Computed values

Task: estimate the hybrid DFT (HSE06) result for beryllium silicon nitride (Pmc2_1).
Answer: theoretical energy gap 6.39 eV

Q: What does r2SCAN+U give for PaMo3O10 (P6mm)?
A: The theoretical energy gap is 1.59 eV.

Q: What does hybrid DFT (HSE06) give for MgSO3·5H2O (P1)?
A: The theoretical energy gap is 6.48 eV.

Q: What does r2SCAN+rVV10 give for Sc3Se5 (P-1)?
A: The theoretical energy gap is 0.67 eV.